Calculated properties

a-HfO2 with a surface OH coverage of 6.7 per nm², reaction [C4H9S]* + ZnEt2 → Et* + [C4H9S]ZnEt (ZnEt2 = diethylzinc) at a full inhibitor layer of butanethiol (bound by BuSH + OH* → C4H9S* + H2O; 3.3 per nm²), supercell area of 1.19 nm²
functional: HSE06-D3(BJ)//r2SCAN+rVV10
remark: not checked against measurements; one patch of a glass that a learned potential made
reaction energy (from the separated reactants to the separated products): 0.97 eV

Cu(100) + ½ ML Cl (4-fold hollow, c(2×2)), reaction RuO4 → RuO3(Cl)* + O* (insertion of its Ru=O into the surface's bond to Cl, with what it took from the surface in brackets, in which further bonds part too), supercell area of 1.01 nm²
functional: rev-vdW-DF2//r2SCAN+rVV10
remark: not checked against measurements; other bonds change too
reaction energy (from the separated reactants to the adsorbed products): -0.02 eV